Computed values

| Formula | Space group | Method | Result |
|---|---|---|---|
| lead cadmium zinc chloride (PbCdZnCl₆) | P3̄1c, #163 | r2SCAN+rVV10 | average Pb Bader charge 1.38 e; average Cd Bader charge 1.23 e; average Zn Bader charge 1.24 e; average Cl Bader charge -0.64 e |
| thallium copper oxide (Tl₃CuO₂) | Pnnm, #58 | r2SCAN+rVV10 | formation energy per atom -0.54 eV/atom |
| V2MnCo9 | P4/mmm | r²SCAN | unscreened intraband plasma energy 3.85 eV; minimum unscreened plasma energy over polarizations 3.03 eV; lowest plasmon energy 12.11 eV; localized surface plasmon resonance quality factor −ε1/ε2 at 633 nm 0.09; solar absorptance αs (opaque) 34 %; T_lum (film thickness 10 nm) 15 % |
| HfAu3Al | Pm-3m | r²SCAN | interband contribution to ε2 at 3 eV 9.6; interband contribution to ε2 at 5 eV 11 |
| Er₂CoAl₃ intermetallic | P6₃/mmc, #194 | r²SCAN | average Er Bader charge 1.32 e; average Co Bader charge -1.64 e; average Al Bader charge -0.34 e |
| Cs2TlHg2F7 | I4/mmm | r²SCAN | energy offset between the first and second valence bands 0.00 eV |
| uranium ruthenium germanide (U₄Ru₇Ge₆) | Im3̄m, #229 | r²SCAN | on-site magnetic moment m_U 1.87 Bohr magnetons |
| Ga2Se2S | Cc | r²SCAN | Ga 4s electron count per atom (filled states) 1.0; Ga 4s-band center vs. VBM (occupied states) -7.18 eV; Ga 4p electron count per atom (filled states) 1.7; Se 4p electron count per atom (filled states) 4.4; Se 4p-band center vs. VBM (occupied states) -2.66 eV; S 3p electron count per atom (filled states) 4.6 |
| Sr₂Au₆Al₃ intermetallic | R3̄c, #167 | r²SCAN | ωp 3.58 eV; square root of the mean-square Fermi velocity 5.30 ×10⁵ m/s; ρ0λ product 22.1 ×10⁻¹⁶ Ω m²; minimum plasma frequency 3.18 eV; plasma frequency along the direction where it is highest 3.77 eV; resistivity–mean free path product along the best axis 20.0 ×10⁻¹⁶ Ω m² |
| CaMg₈Al₄ intermetallic | I4/mmm, #139 | r²SCAN | density of states at the Fermi energy 0.40 per eV per atom |
| Ti₃Ni₂RhGa₃ intermetallic | P6̄2m, #189 | r²SCAN | average Ti Bader charge 1.35 e; average Ni Bader charge -1.07 e; average Rh Bader charge -1.13 e; average Ga Bader charge -0.26 e |
| rubidium thallium chromium bromide (Rb₃Tl₃CrBr₈) | C2/m, #12 | HSE | calculated bandgap energy 2.90 eV |
| ordered Sc₂ZnGa₀.₅Al₀.₅ | R3̄m, #166 | r²SCAN | L* (CIELAB colour) 79; CIELAB a* 2; b* 4; metric chroma C*ab 4 |
| RhSi4 | P3121 | r²SCAN | optical absorption per unit volume of a small spherical particle in water between 400 and 700 nm 7.1 μm²/μm³; optical absorption per unit volume of a small spherical particle in water between 700 and 1350 nm 3.1 μm²/μm³ |
| strontium platinum arsenide (SrPtAs₂) | Cmcm, #63 | r²SCAN | optical absorption per unit volume of a small spherical particle in water between 400 and 700 nm 22 μm²/μm³; optical absorption per unit volume of a small spherical particle in water between 700 and 1350 nm 7.1 μm²/μm³ |
| monoclinic zinc diarsenide | - | r²SCAN | energy offset between the first and second valence bands 0.00 eV |